Computed values

TaV₂O₆N (Pa3̄) was studied in r2SCAN, where its shear modulus equals 44 GPa and its Young's modulus equals 113 GPa.